Simulation summary

rutile titanium dioxide in #136, substitutional silver impurity at the titanium site, charge -2, spin 1/2, about C2h symmetry, nucleus: Ag with 6 O at 2.10 to 2.30 Å, part of the defect and with the most spin by DD-PBE0 on HSE06 geometries (remark: transition-metal guests' couplings missed their lab check; the orbital term is left out, and may be large) => isotropic component of the silver-107 hyperfine tensor 67.6 MHz, anisotropic ¹⁰⁷Ag hyperfine constant b (A_∥ = a + 2b) -31.5 MHz